- clean Ru(0001), surface Ru atom (bonded to 9 Ru, and to C and W of the adsorbate; level with the adsorbate-free surface's top heavy atom; one of 2 alike) beside reacted W(CO)6 (split into C5O5W (on Ru) and CO (on Ru)), at a coverage of 0.99/nm²: r2SCAN ΔSCF on r2SCAN+rVV10 geometries (remark: its lab check passed, but had no case like this; other products may be lower) core-level Ru 3d5/2 binding energy (from the Fermi level, calibrated to one measured line) 279.71 eV, core-level Ru 3d5/2 binding-energy shift (relative to the substrate's own line) -0.28 eV, initial-state part of the Ru 3d5/2 shift (relative to the substrate's own line) -0.35 eV, final-state (screening) part of the Ru 3d5/2 shift (relative to the substrate's own line) 0.07 eV
- bare, unpassivated (110) RuAl, surface Ru atom (bonded to H, 6 Al and 4 Ru, and to C of the adsorbate; 0.1 Å above the adsorbate-free surface's top heavy atom) beside reacted ZnEt2 (split into C2H5Zn (on Ru) and C2H5 (on Ru)), at a coverage of 1.00/nm²: r2SCAN ΔSCF on r2SCAN+rVV10 geometries (remark: its lab check passed, but had no case like this; its calibration, in a metal, may not carry over; other products may be lower) core-level Ru 3d5/2 binding energy (from the Fermi level, calibrated to one measured line) 278.75 eV